Computed values

Crystal & Space group & Theory & Result \\
\hline
Tl$_{2}$Pu$_{3}$TeO$_{12}$ & C2 & DFT-r2SCAN & distance between the nearest tellurium and oxygen atoms 1.91 angstrom; distance between the nearest plutonium and oxygen atoms 1.98 angstrom; distance between the nearest thallium and oxygen atoms 2.71 angstrom \\
RbHP$_{2}$O$_{6}$ & C2/c & DFT-r2SCAN & mean Bader atomic volume of rubidium 27.6 Å^3; mean Bader atomic volume of hydrogen 1.1 Å^3; mean Bader atomic volume of phosphorus 3.0 Å^3; mean Bader atomic volume of oxygen 17.4 Å^3 \\
La3Ir4Ga2 & C2/m & DFT-r2SCAN & density of electronic states at ε$_{F}$ 0.58 per eV per atom \\
SrPdAuAl$_{2}$ & P4/nmm & DFT-r2SCAN & Sr 4d PDOS at E$_{F}$ (states/eV/Sr atom) 0.43; Pd 4d PDOS at E$_{F}$ (states/eV/Pd atom) 0.19; Au 5d PDOS at E$_{F}$ (states/eV/Au atom) 0.082; Al 3p PDOS at E$_{F}$ (states/eV/Al atom) 0.48 \\